Computed values

BaGeTeO6 (space group P-6c2, #188), substitutional Er on the Ba site | r2SCAN with HSE06 band edges | unpaired electrons outside 4f shells (charge +1): 0.00 | unpaired electrons outside 4f shells (charge 0): 1 | unpaired electrons outside 4f shells (charge -1): 0.00
SrCa2Se3 (space group P-3m1, #164), substitutional Pr on the Ca site | r2SCAN+rVV10 with HSE06 band edges | unpaired electrons outside 4f shells (charge +1): 0.00 | unpaired electrons outside 4f shells (charge 0): 1
Tb3CuSnS7 (space group P63), Tb on Sn's site | r2SCAN with HSE06 band edges (remark: further charges may be stable) | unpaired electrons outside 4f shells (charge 0): 1 | unpaired electrons outside 4f shells (charge -1): 0.00
magnesium orthotellurate (space group R-3, #148), substitutional Tm on the Mg site | r2SCAN with HSE06 band edges (remark: further charges may be stable) | unpaired electrons outside 4f shells (charge +1): 0.00 | unpaired electrons outside 4f shells (charge 0): 1
CaAl4S7 (space group Pmn21), Tb on Ca's site | r2SCAN with HSE06 band edges | unpaired electrons outside 4f shells (charge +1): 0.00 | unpaired electrons outside 4f shells (charge 0): 1 | unpaired electrons outside 4f shells (charge -1): 0.00
Ba4Ti3O10 (space group Fmm2), Ho on Ba's site, site 8c at 0 0.07 0 | r2SCAN with HSE06 band edges (remark: further charges may be stable) | unpaired electrons outside 4f shells (charge +1): 0.00 | unpaired electrons outside 4f shells (charge 0): 1
huntite-type neodymium gallium borate, Nd antisite on the Ga site | r2SCAN with HSE06 band edges | unpaired electrons outside 4f shells (charge +1): 1 | unpaired electrons outside 4f shells (charge 0): 0.00 | unpaired electrons outside 4f shells (charge -1): 1 | unpaired electrons outside 4f shells (charge -2): 0.00
K3Na2SnP3 (space group Cmce, #64), substitutional Tm on the Na site, 8d site (0.24, 0, 0) | r2SCAN+rVV10 with HSE06 band edges | unpaired electrons outside 4f shells (charge +2): 0.00 | unpaired electrons outside 4f shells (charge +1): 1